Computed values

[r2SCAN] CoPd2Ni (space group P-6m2), Fe substituting for Ni, 1 in 9: substitution energy = -0.51 eV
[PET-OMat-S (machine-learned potential)] ZnIn2Se2S2 (space group Cmm2): K_0 = 37 GPa
[r2SCAN] In3Ga4P7 (space group R3m), neutral P-on-Ga antisite (site 1 of 4), 42-atom cell: mean outward displacement of first-shell atoms from the defect site = 0.047 Å, maximum host-atom displacement = 0.164 Å
[HSE06] Ti3TaIn2C2 (space group P3m1), (11-20) surface, 6.2 Å film (remark: doubtful: it includes the strain energy of another functional's geometry): surface energy σ = 2.42 J/m^2
[HISS] RbBiF6 (space group R-3), (11-20) surface, 7.8 Å film (remark: doubtful: it includes the strain energy of another functional's geometry): surface energy σ = 0.07 J/m^2
[AM05] Ti4Co (space group I4/m), Ir incorporated on the Co sublattice, 1 out of 5: D(E) averaged from about 0.4 eV below to about 0.4 eV above E_F = 1.348 states/eV per atom
[HSE06] BeGeSb2 (space group I-42d), (110) surface, 4.1 Å film: E_vac − E_VBM = 5.29 eV
[rev-vdW-DF2] TaW3S8 (space group Imm2): D(E) averaged from about 0.4 eV below to about 0.4 eV above E_F = 0.237 states/eV per atom
[r2SCAN] Pt3ZnPbSb (space group Amm2): average volume per atom = 19.8 Å^3/atom
[HSE06] Ca2Cu3AlGe4 (space group P-4m2): D(E) averaged from about 0.4 eV below to about 0.4 eV above E_F = 0.218 states/eV per atom
[r2SCAN+D3(BJ)] Zr2TiSe6 (space group P-3m1), Nb incorporated on the Zr sublattice, 1 out of 8: a-axis length = 3.683 Å, unit cell dimension c = 18.33 Å, average distance from the impurity site to the 6 nearest atoms = 2.616 Å, ΔV/V (per-atom volumes) = -1.580 %
[SCAN+rVV10] CoAsTe (space group P213), (001) surface, 5.9 Å film: calculated lowest direct bandgap = 0.489 eV
[PBEsol] SrPtGa (11-20) surface (space group P-6m2), 8.6 Å thick (remark: doubtful): D(E) averaged from about 0.2 eV below to about 0.2 eV above E_F = 0.526 states/eV per atom
[HSE06] CoAgCu (100) surface (space group C2/m), 11.9 Å thick: calculated band gap = 0.00 eV
[r2SCAN] Co5Se8 (space group I-4m2), neutral vacancy on the Se sublattice (3-fold site), supercell of 26 atoms: mean outward displacement of first-shell atoms from the defect site = 0.175 Å, maximum host-atom displacement = 0.202 Å
[r2SCAN+SOC] Au2Cu3Al2 (001) surface (space group C2/m), 12.6 Å thick (remark: doubtful: it includes the strain energy of another functional's geometry): surface energy σ = 1.27 J/m^2
[PBEsol] Zr3NbBi, film with its surfaces parallel to the (001) planes, about 11 Å thick, orientation given in the ordered crystal's axes, with tin in place of the outermost bismuth: average nearest-neighbour interatomic distance = 2.935 Å, distance between the outermost atomic planes = 9.076 Å, first-neighbor distance from a substitutional site to the film's host atoms = 2.993 Å
[r2SCAN+D3(BJ)-ATM] La8As3P3N (space group R-3m), S incorporated on the P sublattice, 1 out of 6: substitution energy = -1.54 eV
[HSE06+D3(BJ)] TiSn3S2Se6 (space group P3m1), Al incorporated on the Ti sublattice, 1 out of 4: calculated largest energy gap near the Fermi level = 0.650 eV, calculated energy of the lowest unoccupied state relative to the highest occupied state = 0.000 eV
[PBEsol] PtNiPb2O6 (space group R3), Fe incorporated on the Pb sublattice (site 2 of 2), 1 out of 6 (remark: not the ground state): D(E) averaged from about 0.4 eV below to about 0.4 eV above E_F = 0.433 states/eV per atom, spin polarization around the Fermi energy = -12.15 %, net magnetic moment of the simulation cell (spin only) = 9.14 μ_B, largest local magnetic moment (spin contribution) = 3.747 μ_B
[r2SCAN] Rh3NiGa2 (space group P4/mmm), (110) surface, 4.2 Å film: spin polarization around the Fermi energy = -35.81 %, largest local magnetic moment (spin contribution) = 1.089 μ_B
[HISS+SOC] HgP2 (11-20) surface (space group Cm), 10.0 Å thick: calculated band gap = 0.00 eV
[r2SCAN] Cd2HgS2Te (100) surface (space group I-4m2), 10.8 Å thick: electron affinity χ = 4.46 eV
[HSE06] CdInGaSiAs4 (space group I-4): Debye temperature from elastic constants = 302.8 K